First-principles data

Hf3MnN (Cmcm), (023) slab / r2SCAN meta-GGA / γ_surf 2.10 J m-2
Ba2LaFe3O9 (P4/mmm), (101) surface / r2SCAN meta-GGA / γ_surf 1.14 J m-2
Co2ZnGe (Fm-3m), (331) slab / r2SCAN meta-GGA / γ_surf 1.68 J m-2
Cu2MnGeTe4 (I-42m), (110) surface / r2SCAN meta-GGA (remark: may be polar) / γ_surf 0.42 J m-2
half-Heusler ScPdSb (F-43m), (310) surface / r2SCAN meta-GGA / γ_surf 1.37 J m-2
ScTi2Co3 (P4/mmm), (103) slab / r2SCAN meta-GGA / γ_surf 2.20 J m-2
Ti8C5 (R-3m), (01-15) slab / r2SCAN meta-GGA / γ_surf 2.55 J m-2
BaSr2MgSi2O8 (P-3m1), (01-11) slab / r2SCAN meta-GGA / γ_surf 1.06 J m-2